r2SCAN gives an O atom (bonded to 1 In, 1 Ga and 1 Zn; 3.22 Å from the defect) at an O vacancy holding two H (charge +2; as one H on metal and a hydroxyl; the missing O was bonded to 2 In and 1 Zn; nearest metals In at 2.0 Å, Zn at 2.5 Å, Zn at 2.8 Å, Zn at 3.7 Å and Ga at 4.0 Å) in low-density amorphous structure of InGaZnO4 at 4.75 grams per cubic centimetre (remark: not checked against measurements; a learned potential made the glass; includes a lasting rearrangement of the glass; without the cell's charged background, about 0.2 eV higher per unit of positive charge; with the core hole its sign may differ) an initial-state contribution to the O 1s binding energy shift from the average over O atoms in the defect-free film of 0.41 eV and an initial-state O 1s core-level shift (CLS) from the same atom's binding energy in the pristine structure of 0.26 eV.

r2SCAN predicts that an O atom (bonded to 2 In and 2 Ga; 3.97 Å from the defect) at interstitial H (charge -1; as H on metal; nearest metals Ga at 1.6 Å, Ga at 2.0 Å, Ga at 2.8 Å, In at 3.2 Å and In at 3.2 Å) in amorphous In-Ga oxide (In:Ga = 1:1) (remark: not checked against measurements; a learned potential made the glass; usually not the lowest form at this charge; without the cell's charged background, about 0.2 eV higher per unit of positive charge; with the core hole its sign may differ) has an initial-state contribution to the O 1s binding energy shift from the average over O atoms in the defect-free film of 0.20 eV and an initial-state O 1s core-level shift (CLS) from the same atom's binding energy in the pristine structure of -0.03 eV.